Calculated properties

initially clean Au(100) after adsorption of 8.9 Cl atoms per nm², in-plane supercell area: 1.34 nm2 by r²SCAN+rVV10 (remark: a rebuilt layer, which a real surface needn't reach; from a provisional projection) -> ICOHP_avg,before of retained Au–Au back bonds for surface Au that ends up bonded to 1 added Cl -0.71 eV, ⟨ICOHP⟩ of intact Au–Au backbonds, after modification, surface Au with 1 added Cl -0.66 eV